Calculated properties

Task: estimate the r2SCAN+rVV10 result for the (101) surface of NdBiBr in P4/nmm.
Answer: γ$_{surf}$ 0.44 J/m^2

Q: What does r²SCAN give for the (10-11) surface of Dy2PbN in P63/mmc?
A: The γ$_{surf}$ is 1.16 J/m^2.

Q: What does r²SCAN give for a SnAl$_2$Ga$_3$KP$_6$(0001) slab in P3m1, #156 (remark: may be polar)?
A: The γ$_{surf}$ is 0.64 J/m^2.

Task: estimate the r2SCAN+rVV10 result for an antiperovskite SnBa$_3$O(211) slab in Pm-3m, #221.
Answer: γ$_{surf}$ 0.72 J/m^2